Simulation summary

HSE06 on r²SCAN geometries run on amorphous In-Ga-Zn oxide (In:Ga:Zn = 5:1:3), O atom (bonded to 4 In at 2.09 to 2.29 Å) (the lower in coupling of 2 such), defect-free, quenched sample 6 (remark: such values missed their lab check; a learned potential made the glass) finished: C_Q(¹⁷O) = 1.67 MHz
TASK on r²SCAN geometries run on monoclinic β polymorph of Ga2O3 (C2/m) with Ga-site Re doping (site fraction 4.17%, dopant density 1.6×10²¹/cm³), r2SCAN cell dimensions of the dopant-free crystal, periodic neutral dopants on 6-coordinate sites with O ligands, local point group m, spin-orbit effects excluded (remark: the same calculation in HSE06 missed its lab check; dopant states pin the Fermi level, so the carrier count is an estimate) finished: Moss–Burstein shift from rigid-band filling of the pure host to the same electron concentration = 0.162 eV, optical effective mass m*_opt from rigidly filling the undoped host's conduction band with as many electrons = 0.316 m₀, unscreened ħω_p (undoped host, rigid bands, same electron concentration) = 0.456 eV
HSE06 on r²SCAN geometries run on amorphous In-Zn oxide (In:Zn = 2:1), H atom (of a hydroxyl; nearest O at 0.978 and 1.97 Å; its O has Zn at 2.13 Å (which has 5 O), In at 2.17 Å (6 O), In at 2.27 Å (6 O)) at interstitial H (charge +1; as a hydroxyl; nearest metals Zn at 2.4 Å, In at 2.5 Å, Zn at 2.5 Å, In at 2.9 Å and Zn at 3.1 Å) (remark: such values missed their lab check, which had only other elements; a learned potential made the glass) finished: ²H quadrupole coupling constant C_Q = 0.261 MHz, asymmetry parameter of the nuclear quadrupole interaction = 0.04
RPBE on r²SCAN geometries run on Nb2N (space group P-31m, no. 162), Ir substitutional on Nb (Ir_Nb), rich limits from the elemental reference phases or the onset of spontaneous vacancy formation, neglecting secondary compound phases (remark: not checked against measurements) finished: defect formation energy of dissolved Ir, Nb-rich chemical potentials, bulk Ir reference = 2.54 eV, defect formation energy of dissolved Ir, N-rich chemical potentials, bulk Ir reference = 1.32 eV
RPBE//r²SCAN+rVV10 run on alpha-AlF3 (01-12), 5-fold coordinated site, ligand transfer F* + SiCl4 → Cl* + SiFCl3, which hands Cl to a top Al atom (originally bonded to 5 F; already with 1 Cl in place of as many F), in-plane supercell area: 1.92 nm2 (remark: not checked against measurements) finished: energy of the most stable bound state found, relative to the separated reactants = -0.01 eV
PBEsol on r²SCAN geometries run on Ti2AlC (space group P6_3/mmc, no. 194), Sn diffusing by the vacancy mechanism, substitutional on the Al site, paired with V_Al (remark: not checked against measurements; activation energies built on it missed their lab check) finished: in-plane migration barrier, (001) plane = 0.87 eV, E_saddle,max (solute hops) − E_min (solute–vacancy pair) = 0.80 eV
ωB97X-D3(BJ) run on pre-reactive complex for the protonolysis reaction Hf(OH)3I + H2O → Hf(OH)4 + HI in the gas phase, singlet state finished: S_rel (298 K, 1 bar, separated reactants as zero) = -141.4 J/(mol K), total Hirshfeld charge of the reactant 1 fragment = -0.18 e
collision-limit rate theory on PBE0-D3(BJ)//ωB97X-D3(BJ) run on homogeneous gas-phase protolytic reaction between TiHF3 and H2 producing TiH2F2 and HF (remark: the same calculation in ωB97M-V missed its lab check on rates; no saddle was found, and the real rate may be far lower) finished: base-10 logarithm of an upper limit to the limiting high-pressure rate constant k∞ in cm³ molecule⁻¹ s⁻¹ at 100 °C = -36.4, base-10 logarithm of an upper limit to the limiting high-pressure rate constant k∞ in cm³ molecule⁻¹ s⁻¹ at 200 °C = -30.3, base-10 logarithm of an upper limit to the limiting high-pressure rate constant k∞ in cm³ molecule⁻¹ s⁻¹ at 300 °C = -26.4, base-10 logarithm of an upper limit to the limiting high-pressure rate constant k∞ in cm³ molecule⁻¹ s⁻¹ at 400 °C = -23.6
GGA-PBEsol run on amorphous InGaZnO4 with 6.9 OH/nm², band of the Ga-C stretch of CH3 bonded to Ga (one mode per cell) at the reacting site after the step O-GaMe2* + H2O → O-GaMe(OH)* + CH4 (earlier: GaMe3 binds at O-H and loses Me as CH4), slab model with a cell area of 1.2 nm² (remark: one small patch, and a learned potential made the glass; the product may have lower forms) finished: avg. bond length (stretching bonds) = 1.932 Å
GGA-PBEsol run on rutile TiO2 with 2 Ti replaced by Zn and 4 by Sb in a supercell of 12 formula units, lowest arrangement found, stress-free, space group Cmmm, the ideal rutile cell's axes a ≤ b (remark: the same calculation in PBEsol on the r2SCAN+rVV10 structure missed its lab check) finished: clamped-ion permittivity ε∞,a = 5.58, high-frequency dielectric constant along b = 5.58, ε∞ along c = 6.33
transition-state theory on HSE06-D3(BJ)//r²SCAN+rVV10 with a ωB97M-V cluster correction run on (0001) face of β-Si3N4 bearing 6.0 NH2 and 6.0 NH per 100 Å², reaction N-H* + Al(OiPr)3 → N-Al(OiPr)2* + iPrOH (first ligand exchange), computational cell spanning 1.50 nm^2 (remark: r2SCAN+rVV10 missed its lab check on barriers; the products lie above the transition state) finished: log10 of the rate constant (s⁻¹) for reaction from the adsorbed state at 100 °C = -2.7, log10 of the rate constant (s⁻¹) for reaction from the adsorbed state at 200 °C = 0.7, log10 of the rate constant (s⁻¹) for reaction from the adsorbed state at 300 °C = 2.8, log10 of the rate constant (s⁻¹) for reaction from the adsorbed state at 400 °C = 4.4
optB88-vdW//rev-vdW-DF2 run on reaction Mo(CH2CHCH2)Cp(CO)2* → MoCp(CO)2* + CH2CHCH2* on Mo(110) precovered with 4.6 NH per nm², periodic surface cell of 1.75 square nanometres (remark: the same calculation in rev-vdW-DF2 missed its lab check on clean surfaces' barriers; the barrier may be too high, as the path starts above the reactants' lowest state; the saddle has no imaginary mode on a rigid slab) finished: reaction barrier measured from the adsorbed reactant = 0.42 eV, transition-state energy relative to the gas-phase reactant = -4.04 eV
HSE06 hybrid DFT run on hexagonal GaN, F–As complex (F_N–As_N), charge +1, spin 1/2, about C1 symmetry, nucleus: As with 4 Ga at 2.27 to 2.31 Å, part of the defect, 2.28 Å from the atom with the most spin (remark: this charge is never the stable one) finished: ⁷⁵As NQCC = 40.4 MHz, nuclear quadrupole coupling asymmetry η = 0.13, N↑ − N↓ in the atom's Voronoi cell = 0.026 electrons, s-orbital spin population in the atom's PAW sphere = 0.002 electrons, p-projected spin magnetization within the atom's PAW sphere = 0.013 electrons, d-orbital spin population in the atom's PAW sphere = 0.001 electrons
r²SCAN on r²SCAN+rVV10 geometries run on uncovered (111) face of copper, surface Cu atom (bonded to 9 Cu, and to Ga and I of the adsorbate; level with the adsorbate-free surface's top heavy atom) beside reacted GaI3 (split into GaI (on Cu) and 2 × I (on Cu)), adsorbed at an areal density of 1.14/nm² (remark: other products may be lower) finished: Cu Bader charge (ground state) = 0.02 e, QTAIM charge of Cu in the presence of the core hole, including the hole's charge = 0.52 e
scalar-relativistic r²SCAN run on two-atom system of uncharged Hf and Hg in free space, lowest-energy state found, classical scattering from the repulsive branch, Hg incident on Hf at rest, as a function of laboratory energy (remark: not checked against measurements) finished: elastic stopping cross section at 212 eV = 596 eV Å², elastic stopping cross section at 637 eV = 1170 eV Å², elastic stopping cross section at 2124 eV = 2340 eV Å², elastic stopping cross section at 6371 eV = 4130 eV Å²
LC-ωPBE-D3(BJ)/SMD//B3LYP-D4 run on SiF3-N(SiH3)2 + H3O⁺ acid hydrolysis reaction in water (Si–N cleavage, silicon nitride cluster model), no extra explicit waters, [etchant] = 1 mol/L, by an associative mechanism (remark: this method missed its lab check; with so few waters the separated reactants lie too high, so the etchant seems too reactive) finished: relative Gibbs energy of the pre-reactive complex (25 °C, separated reactants as zero) = 30.1 kJ mol⁻¹, free energy of the Si–O bond-forming transition state TS1 relative to the isolated reactants at 25 °C = 50.3 kJ mol⁻¹, ΔG(separated reactants → intermediate adduct) at 25 °C = 15.2 kJ mol⁻¹, ΔG(TS2, Si–N cleavage + H transfer) vs. separated reactants at 25 °C = 98.0 kJ mol⁻¹, ΔG of the product complex vs. separated reactants (25 °C) = -45.3 kJ mol⁻¹
r²SCAN+rVV10//rev-vdW-DF2 run on step CH3C(CH2)CH2* → CH2CCH2* + CH3* on the (001) surface of η2-CuAl (b < c < a) with Al/Cu termination (remark: not checked against measurements) finished: reaction energy with each species adsorbed separately = 0.10 eV
ωB97M-V/C-PCM//B3LYP-D4 run on the aqueous cleavage of the Sc-O bond of ScF2(H2O)-OSc(OH)2(H2O) (a cluster model of Sc2O3) by OH⁻, 3 further explicit waters, etchant at 1 mol/L, hydrolysis (remark: this method missed its lab check; the change with temperature is unreliable; the metal has fewer neighbors than in many solids, so may react far more easily than its film; the metal may hold too few waters; ωB97M-V's barriers on metals are below measured ones; forms with a further bridge, which can be much lower, were left out) finished: decadic logarithm of the Eyring–Polanyi rate per bond in s⁻¹ at 80 °C with etchant at 1 mol dm⁻³ = 6.4
LAK on r²SCAN geometries run on In-Ga-Zn oxide (amorphous, 1:2:1 metal atomic ratio), Ga atom (bonded to 5 O; 3.81 Å from the defect) at interstitial H (charge -1; as a hydroxyl; nearest metals Ga at 2.5 Å, In at 2.7 Å, In at 3.0 Å, Ga at 3.1 Å and Zn at 3.1 Å) (remark: such values missed their lab check; a learned potential made the glass; it may ionize in a larger cell; metals trap two of the electrons, and in HSE06 such forms are almost never as stable as charge +1) finished: NQCC C_Q for Ga-71 = 14.4 MHz
r²SCAN+rVV10//rev-vdW-DF2 run on the reaction 11/3 Ni2Al3(s) + Ni(acac)2(g) → 4/3 Al2O3(s) + 25/3 NiAl(s) + 13/2 C(s) + 7/2 CH4(g), acac: acetylacetonate (remark: this method missed its lab check, putting depositions too far uphill) finished: E_elec(products) − E_elec(reactants) = -17.00 eV, ΔG at 200 °C with each gas at 1 bar = -18.23 eV, ΔG at 300 °C with each gas at 1 bar = -18.43 eV, ΔG at 400 °C with each gas at 1 bar = -18.62 eV
HSE06 on r²SCAN geometries run on amorphous GaZnO_x (Ga/Zn = 1/1), O atom (bonded to 2 Ga and 1 Zn at 1.83 to 1.90 Å) (the higher in coupling of 2 such), no defects, quench #8 (remark: such values missed their lab check; a learned potential made the glass) finished: C_Q(¹⁷O) = 6.08 MHz
r²SCAN ΔSCF on HSE06 geometries run on o-Hf0.5Zr0.5O2(100)/a-SiO2 heterostructure, O atom (bonded to 1 Si at 1.61 Å, 1 Zr at 2.16 Å and 1 Hf at 2.60 Å; 3.0 Å from the defect's centre; 0.3 Å into the amorphous SiO2 from the interface) at an O vacancy with added Cl (charge -1; 0.6 Å into the orthorhombic Hf0.5Zr0.5O2 from the interface) in a stack (remark: atoms' shifts narrowly missed their lab check; one small model of the interface; the alloy is an ordered stand-in) finished: change in the same atom's O 1s binding energy on introducing the defect = -0.54 eV
harmonic transition-state theory on r²SCAN+rVV10//rev-vdW-DF2 run on reaction Ir(MeCp)(cod)* → Ir(cyclo[C(CH2)CHCHCHCH])(cod)* + H* on Ir(111) precovered with 7.4 O per nm², 1.61 nm² cell, cod: 1,5-cyclooctadiene (remark: the same calculation in rev-vdW-DF2 missed its lab check on clean surfaces' barriers; includes a transfer of charge that depends on the cell, and is probably overstated; may be too fast, as any rise to the separated fragments isn't counted) finished: log10 kf(200 °C) in s⁻¹ = 4.1, log10 kf(300 °C) in s⁻¹ = 5.4, log10 kf(400 °C) in s⁻¹ = 6.3
r2SCAN meta-GGA run on H interstitial near Si3N4 on both polar faces of GaN, 2.3 Å from interface 1 on the GaN side, Ga-polar GaN(0001)/Si3N4, bound to 1 N in the +1 charge state and 2 Ga in the -1 state (remark: one site in one model; the same calculation in HSE06 missed its lab check) finished: effective correlation energy U for defect charge q = 0 = -1.70 eV
TASK run on near-interface C_O plus H in an a-Al2O3/a-InGaZnO4 stack, at a depth of 6.3 Å in amorphous InGaZnO4 from interface 2 (remark: one site in one model; shallow levels aren't counted; the passivant doesn't stay bonded at the defect; the defect moves or rebonds away from this site; includes a wider rearrangement of the stack; its depth differs with its charge) finished: q(EF = E_VBM), a-InGaZnO4 = 7 e, charge state of lowest formation energy at the conduction band minimum of amorphous InGaZnO4 = 1 e
RPBE//rev-vdW-DF2 run on decomposition of surface-bound HCOOH to surface-bound CHOH and O on Rh(111) with 3.0 coadsorbed PF3 per nm², periodic surface cell of 1.01 square nanometres (remark: an adsorbed state may be short-lived; the barrier may be too high, as the path starts above the reactants' lowest state) finished: Ea of the reverse step, with the products adsorbed apart as the reference = 0.75 eV
r2SCAN meta-GGA run on Ni3Al (space group Pm-3m, no. 221), S at a vacancy trap on the Al sublattice, S at a site neighboring 12 Ni (remark: run without spin, though r2SCAN would give the crystal moments; rough, from a coarse k-mesh) finished: relaxation volume = 0.8 Å3
rev-vdW-DF2 run on reaction Ni(iPr-dad)2* → Ni(iPr-dad)* + iPr-dad* on Al/Ni-terminated NiAl(110) precovered with 7.3 CH3 per nm², 1.64 nm² cell, iPr-dad: 1,4-diisopropyl-1,4-diazabutadiene (remark: this method missed its lab check on clean surfaces' barriers) finished: reaction barrier measured from the adsorbed reactant = 2.09 eV, transition-state energy relative to the gas-phase reactant = 1.33 eV
r2SCAN meta-GGA run on amorphous GaZnO_x (Ga/Zn = 5/1), O atom (bonded to 2 Ga and 1 Zn; 3.88 Å from the defect) at interstitial H (charge -1; as a hydroxyl; nearest metals Ga at 2.3 Å, Ga at 2.4 Å, Ga at 2.6 Å, Zn at 2.7 Å and Ga at 3.1 Å) (remark: such values missed their lab check; a learned potential made the glass; metals trap two of the electrons) finished: C_Q(¹⁷O) = 5.83 MHz, asymmetry parameter of the nuclear quadrupole interaction = 0.16
r²SCAN ΔSCF on r²SCAN+rVV10 geometries run on clean m-ZrO2(-111), C atom (bonded to H, 2 C and Co; one of 5 alike) of intact adsorbed CoCp(CO)2, adsorbed at an areal density of 0.75/nm² (remark: not checked against measurements; less sure, as electrons probably drifted into a level that the hole pulls down) finished: core-level C 1s binding-energy shift (relative to C bonded to H, 2 C and Co in gaseous CoCp(CO)2) = -1.32 eV, final-state (screening) part of the C 1s shift (relative to C bonded to H, 2 C and Co in gaseous CoCp(CO)2) = -1.15 eV
HSE06 hybrid DFT run on quartz (SiO2) (space group P3_221, no. 154), Li–Mg complex (Li_i–Mg_Si), minimum-energy configuration at every charge state (remark: the supercell may bias an open shell's anisotropy; not checked against measurements) finished: lowest principal value of the force dipole tensor at defect charge q = 0 (positive when it dilates the crystal) = -0.2 eV, median of the three elastic dipole tensor eigenvalues for the defect with charge 0 (positive when the crystal tends to expand) = 4.4 eV, largest eigenvalue of the defect force-dipole tensor at charge 0 (positive when the defect expands the lattice) = 10.7 eV
r2SCAN meta-GGA run on nitrogen vacancy with added hydrogen near the interface between Si3N4 and (001) silicon, at a depth of 0.3 Å in amorphous Si3N4 from interface 1 (remark: one site in one model; the defect moves or rebonds away from this site; includes a wider rearrangement of the stack; its depth differs with its charge; not checked against measurements) finished: H dissociation energy to an interstitial site 4.3 Å into a-Si3N4, EF at the Si CBM (positive if bound) = -0.06 eV